formula & space group & functional & result \\
\hline
TiPtPdZn & I-4m2 & optB88-vdW & density of states within about 0.2 eV of the Fermi energy 0.626 states/eV per atom; average Fermi velocity 1.731 10⁵ m/s \\
CaAgN & P4₂/mmc & r2SCAN & mass density 5.120 g/cm³; average nearest-neighbor distance ⟨dNN⟩ 2.198 Å; lattice constant a 4.009 Å; c-axis lattice parameter 6.537 Å; mean bond length between the Ag site and its 2 nearest neighbours 2.004 Å \\